| formula | space group | theory | result |
|---|---|---|---|
| FeHf5Te3 | Pnma | r2SCAN meta-GGA | 5p-projected electron count per Te site in the occupied bands 4.3; Te 5p-band center vs. E_F (occupied states) -3.68 eV |
| Ca2MnAsO6 | P21/m | r²SCAN+U | 2p-projected electron count per O site in the occupied bands 5.1; band center ε_2p − E_VBM of occupied O states -2.74 eV |